wurtzite ZnO in P63mc, Ir on Zn's site, charge 0, spin 3/2, about C3v symmetry, nucleus: Ir with 4 O at 2.13 to 2.15 Å, part of the defect and with the most spin; DD-PBE0 on HSE06 geometries (remark: transition-metal guests' couplings missed their lab check; the orbital term is left out, and may be large; the isotropic part lacks core polarization); anisotropic ¹⁹³Ir hyperfine constant b (A∥ = a + 2b) 0.92 MHz
m-HfO2, interstitial Ir atom (Ir(i)), charge +2, spin 1/2, about Ci symmetry, nucleus: Ir with 4 O at 2.01 to 2.03 Å and 2 Hf at 2.58 Å, part of the defect and with the most spin; r²SCAN on HSE06 geometries (remark: transition-metal guests' couplings missed their lab check; the orbital term is left out, and may be large; the isotropic part lacks core polarization; in a test radical the isotropic part was over 25% off the all-electron value); anisotropic ¹⁹³Ir hyperfine constant b (A∥ = a + 2b) 11.1 MHz